Within r2SCAN, the (001) Co₅Ga surface (space group C2/m) is found to have a workfunction of 4.44 eV.
Within r2SCAN+rVV10, CaGa₄ (space group I4/mmm) is found to have a crystallographic density Dx of 5.41 g/cm3, a formation energy with respect to competing phases of -28 meV/atom, an atomisation energy per atom of 3.30 eV atom⁻¹ and a density of states at the Fermi level of 0.15 per eV per atom.
Within G0W0 from r2SCAN, K₂SrNb₆Cl₁₈ (space group R-3) (start: r²SCAN) is found to have a minimum over k of Ec(k) − Ev(k) in r2SCAN-based G0W0 of 2.37 eV and an energy of the minimum direct gap above Eg in r²SCAN-based G₀W₀ of 0.00 eV.
Within r2SCAN, the (10-11) CaMgS₂ surface (space group P3m1) (remark: may be polar) is found to have a surface formation energy of 0.69 J/m2.
In experiments on CdSe (P63mc), the formation enthalpy is -136.1 kJ/mol (298 K). Within PBEsol, cubic cadmium selenide (space group F-43m) is found to have an enthalpy of formation of -0.57 eV atom⁻¹.
thortveitite-type Sc2Ge2O7 (space group C2/m) was studied in HSE06, where its calculated VBM–CBM gap equals 6.33 eV.
NbW₂Mo (space group Immm) was studied in r2SCAN, where its volume equals 16.3 Å³ per atom.
Within an optimally tuned hybrid (PBE-based), Cu₂GeSe₂S (space group Cmc2₁) is found to have a tuned fraction of short-range exact exchange of 25.1 % and a spread of the WF selected for tuning of 4.07 Å².
sodium yttrium sulfate (space group C2/m) was studied in HSE06, where its calculated VBM–CBM gap equals 7.08 eV.
The N interstitial in AgCu₂SbTe₄ (space group I-42m) was studied in r2SCAN+rVV10 (remark: with the framework broken), where its E_bind (single N interstitial) equals -2.34 eV.
the (101) DyRhSb surface (space group Pnma) was studied in r2SCAN, where its surface formation energy equals 1.14 J/m2.
Y5Sb3 (space group P63/mcm) was studied in r2SCAN, where its crystallographic density Dx equals 6.08 g/cm3, its formation energy with respect to competing phases equals -17 meV/atom, its atomisation energy per atom equals 4.62 eV atom⁻¹ and its density of states at the Fermi level equals 0.61 per eV per atom.
Within r2SCAN0, RbBa₇Sr₈O₁₆ (space group C2/m) is found to have a maximum local magnetic moment of 0.25 Bohr magnetons and a saturation magnetic polarisation Js of 0.02 T.
Measurements on LaGe2 (I41/amd) find a density of 7.059 g/cm³ (α-ThSi2 type, pycnometric). α-ThSi2-type lanthanum digermanide was studied in r2SCAN, where its crystallographic density Dx equals 6.52 g/cm3, its formation energy with respect to competing phases equals 12 meV/atom, its atomisation energy per atom equals 4.64 eV atom⁻¹ and its density of states at the Fermi level equals 0.39 per eV per atom.
The (110) surface of TaMo2 (space group I4/mmm) was studied in r2SCAN, where its surface formation energy equals 3.07 J/m2.
Within G0W0 from r2SCAN, BaMg₂O₃ (space group Immm) (start: r²SCAN) is found to have a minimum over k of Ec(k) − Ev(k) in r2SCAN-based G0W0 of 5.85 eV and an energy of the minimum direct gap above Eg in r²SCAN-based G₀W₀ of 0.22 eV.